Calculated properties

We ran DFT-r2SCAN on Ba3Ge15Si8 in #131 and found that its volume is 23.5 Å³ per atom.

We ran DFT-PBE on CsMn4F12 in #146 and found that its highest magnetic moment on any atom is 3.85 μB, its magnetic polarization J is 0.66 T and its energy gain of the FM state over the most stable alternative spin configuration is 8.1 meV per magnetic atom.

We ran DFT-PBE on HfTa2B6 in #191 and found that its net magnetization is 0.00 Bohr magnetons per atom.

We ran DFT-PBE on Na2LiNiH6 in #225 and found that its volume is 9.1 Å³ per atom.

When AgAuIn2Se4 in #7 is calculated with r²SCAN+rVV10, the bulk modulus K is 39 GPa.

When TlCuMn2Te3 in #38 is calculated with a test of r²SCAN+rVV10's magnetic order (no splitting calculated), the HSE06 mean altermagnetic band splitting is 0.000 eV.

When pyrite-type PdF2 is calculated with DFT-HSE06, the net magnetization is 0.00 Bohr magnetons per atom.

We ran r²SCAN+rVV10 on RbAlH4 in #141 and found that its enthalpy of formation is -0.28 eV per atom.

We ran r²SCAN+rVV10 on Cs2Mn3Se4 in Ibam and found that its highest magnetic moment on any atom is 4.22 μB, its magnetic polarization J is 0.00 T and its energy gain of the FM state over the most stable alternative spin configuration is -246 meV per magnetic atom.

We ran DFT-r2SCAN on Cs2HfO3 in Cmcm and found that its enthalpy of formation is -2.70 eV per atom.

We ran r²SCAN+rVV10 on Tl2Hf(BO3)2 in #166 and found that its computed E_g (direct) is 4.06 eV.

We ran PBE0 on KSc2F7 in Cmmm and found that its net magnetization is 0.00 Bohr magnetons per atom.